intermetallic TiCr2Pt9 [No. 123] by PBEsol → length of lattice vector a 3.878 Å, unit-cell parameter c 11.62 Å
Hf2TlC [P63/mmc] by r2SCAN → length of lattice vector a 3.333 Å, unit-cell parameter c 14.76 Å, mass per unit volume 13.40 g/cm3, mean nearest-neighbor separation 2.489 Å, minimum atomic pair distance r_min 2.271 Å [experiment: a = 3.32, c = 14.62 Å (MAX phase), density = 13.65 g/cm³ (M2AX (211 MAX phase), theoretical density from lattice parameters)]